DFT results

HfPtSe4 in C2/m / DFT (LDA) / volume: 22.3 Å³ per atom
tetragonal Hg$_{4}$S$_{2}$TeSe in P$\bar{4}$m2, No. 115 / B3LYP / calculated band gap: 0.00 eV